{"compound": "VTe2H", "space_group": "R3m", "system": "free-standing 2D crystal, thickness 1 layer", "method": "rVV10", "CBM depth below vacuum [eV]": 4.19}
{"compound": "tetragonal AgGaS2", "system": "Ag-site Lu (Lu_Ag), on 1 of 10 sublattice sites", "method": "WC", "remark": "doubtful: it includes the strain energy of another functional's geometry", "substitution energy [eV]": -0.79}
{"compound": "MnGaGe", "space_group": "I4/mmm", "system": "(001) surface, 5.7 Å film", "method": "PBEsol+DMFT", "highest long-lived on-site d-electron moment in the paramagnetic (PM) phase [μ_B]": 2.449, "highest instantaneous on-site magnetic moment of the d electrons [μ_B]": 2.925}
{"compound": "Hf6Sn2Ge", "space_group": "P-62m", "system": "(10-10) surface, 13.1 Å film", "method": "DFT (r2SCAN)", "surface energy σ [J/m²]": 1.93}
{"compound": "V2AgGa intermetallic", "space_group": "P21/m", "method": "rev-vdW-DF2", "remark": "doubtful: it includes the strain energy of another functional's geometry", "formation energy per atom [eV per atom]": -0.01}
{"compound": "zinc-blende BePo", "space_group": "F-43m", "system": "(110) surface, 12.3 Å film", "method": "hybrid DFT (HSE06)", "calculated band gap [eV]": 1.96}
{"compound": "Li4H16As3PC4O12", "space_group": "P1", "method": "rVV10", "remark": "doubtful: the cell isn't fully relaxed", "formation energy per atom [eV per atom]": -1.06}
{"compound": "indium sulfide (In2S)", "space_group": "R-3m", "system": "In-site Pb (Pb_In) (3-fold site), on 1 of 16 sublattice sites", "method": "optB88-vdW", "remark": "doubtful: it includes the strain energy of another functional's geometry", "substitution energy [eV]": 0.25}
{"compound": "Os2AlInO8", "space_group": "P-1", "method": "MACE-MPA-0 (machine-learned potential)", "shear sound speed (polycrystalline) [km s⁻¹]": 3.096, "elastic Debye temperature θD [K]": 462.3}
{"compound": "2H-YCuO2", "space_group": "P63/mmc", "system": "Cu-site In (In_Cu), on 1 of 8 sublattice sites", "method": "hybrid DFT (HSE06)", "calculated width of the largest electronic gap close to EF [eV]": 1.944, "calculated HOMO-LUMO gap [eV]": 1.944, "observed": "undoped YCuO2 (phase not stated): optical gap = 3.5 eV"}
{"compound": "scandium indium nitride (ScInN2)", "space_group": "C2/c", "method": "hybrid DFT (HSE06)", "calculated width of the largest electronic gap close to EF [eV]": 2.797, "calculated HOMO-LUMO gap [eV]": 2.797}
{"compound": "Ba3SrPt3 intermetallic", "space_group": "R-3", "system": "(0001) slab, t_film = 12.0 Å", "method": "r2SCAN+SOC", "work function Φ [eV]": 1.99}
{"compound": "NbAu2 intermetallic", "space_group": "P6/mmm", "system": "Nb-site W (W_Nb), on 1 of 9 sublattice sites", "method": "hybrid DFT (HSE06)", "remark": "doubtful", "substitution energy [eV]": 2.17}
{"compound": "BaSrMg4 intermetallic", "space_group": "F-43m", "system": "neutral interstitial H atom (H_i), periodic cell with 24 atoms", "method": "DFT (PBEsol)", "mean density of states in a window of roughly ±0.4 eV centred on EF [states/eV per atom]": 0.756}
{"compound": "Au2GeBi2", "space_group": "P-1", "system": "(010) slab, t_film = 12.0 Å", "method": "DFT (r2SCAN)", "mean density of states in a window of roughly ±0.2 eV centred on EF [states/eV per atom]": 0.430}
{"compound": "Ge6SiC", "space_group": "R3m", "system": "(11-20) slab, t_film = 5.7 Å", "method": "PET-OMAD-S (machine-learned potential)", "surface energy σ [J/m²]": 0.75}
{"compound": "Sc4As3S", "space_group": "Cmmm", "system": "neutral S vacancy (V_S), periodic cell with 32 atoms", "method": "optB88-vdW", "mean density of states in a window of roughly ±0.4 eV centred on EF [states/eV per atom]": 0.311}
{"compound": "Sr2H3B5O11", "space_group": "C2", "system": "neutral B vacancy (V_B) (site 1 of 3), 42-atom cell, μi = μi(pure element)", "method": "DFT (PBEsol)", "formation enthalpy [eV]": 11.04}
{"compound": "La4HfAs5", "space_group": "I4", "system": "Sn substituting for As (next to 2 Hf and 4 La), 1 in 15", "method": "DFT (r2SCAN)", "substitution energy [eV]": 2.08}
{"compound": "Ir2InGa", "space_group": "P4/mmm", "system": "(110) surface, 8.4 Å film", "method": "r2SCAN+SOC", "work function Φ [eV]": 4.83}
{"compound": "β-BeH2O2", "system": "O-site P (P_O) (site 2 of 2), on 1 of 16 sublattice sites", "method": "r2SCAN+D3(BJ)-ATM", "substitution energy [eV]": 6.72}
{"compound": "FeIr6Pt intermetallic", "space_group": "P4/mmm", "system": "Ir-site Co (Co_Ir) (next to 2 Fe, 8 Ir and 2 Pt), on 1 of 24 sublattice sites", "method": "DFT (r2SCAN)", "lattice parameter a [Å]": 3.834, "c [Å]": 7.655, "mean dopant-site bond length (CN = 12) [Å]": 2.693, "lattice volume change on a per-atom basis [%]": -0.522}
{"compound": "copper germanide (Cu8Ge)", "space_group": "I4/mmm", "system": "(100) slab, t_film = 11.4 Å", "method": "vdW-DF3-opt1", "remark": "doubtful: it includes the strain energy of another functional's geometry", "surface energy σ [J/m²]": 1.75}
{"compound": "Hf3Ta2S3Se7", "space_group": "P3m1", "system": "neutral Ta vacancy (site 2 of 2), 45-atom cell", "method": "DFT (r2SCAN)", "mean density of states in a window of roughly ±0.4 eV centred on EF [states/eV per atom]": 0.229}
{"compound": "HfPt6Ga intermetallic", "space_group": "P4/mmm", "system": "neutral Hf vacancy (V_Hf), periodic cell with 32 atoms", "method": "hybrid DFT (HSE06)", "mean density of states in a window of roughly ±0.4 eV centred on EF [states/eV per atom]": 0.495}
{"compound": "Sr2Ag2PBi", "space_group": "P3m1", "system": "(11-20) slab, t_film = 4.6 Å", "method": "HISS", "CBM depth below vacuum [eV]": 2.43}
{"compound": "CaRhAsF", "space_group": "P4/nmm", "system": "(100) slab, t_film = 10.0 Å", "method": "SOGGA", "mean density of states in a window of roughly ±0.2 eV centred on EF [states/eV per atom]": 0.232}
{"compound": "CaPdIn2", "space_group": "Cmcm", "system": "(001) surface, 7.7 Å film", "method": "vdW-DF2", "remark": "doubtful: it includes the strain energy of another functional's geometry", "surface energy σ [J/m²]": 0.64}
{"compound": "V11Pt intermetallic", "space_group": "Immm", "method": "PET-OMAD-S (machine-learned potential)", "remark": "without LO-TO splitting", "maximum zone-center phonon frequency (no LO-TO splitting) [cm⁻¹]": 286}
{"compound": "Pt2CuAl intermetallic", "space_group": "P4/mmm", "system": "Al-site Li (Li_Al), 12.5% Li substitution", "method": "DFT (r2SCAN)", "lattice parameter a [Å]": 3.969, "c [Å]": 3.477, "mean dopant-site bond length (CN = 12) [Å]": 2.701, "lattice volume change on a per-atom basis [%]": -0.412}
{"compound": "Fe7Ni2 intermetallic", "system": "(0001) thin film, ~7 Å slab cut parallel to {111} of the cubic parent structure, with Ru occupying the outermost Fe sites", "method": "hybrid DFT (HSE06)", "remark": "doubtful", "work function Φ [eV]": 4.04}
{"compound": "Te", "space_group": "P3121", "system": "(0001) slab, t_film = 4.0 Å", "method": "DFT (r2SCAN)", "mean nearest-neighbor separation [Å]": 2.595, "separation of the film's two opposite outermost atomic planes [Å]": 1.284, "shortest interatomic contact [Å]": 2.595}